formula  space group  case  theory  ΔE_sub [eV]
Cu₂AgNaBa₂O₄  P1̄, No. 2  Zn-on-Cu substitution (6-fold site), substituted fraction x = 1/6  PBE  0.52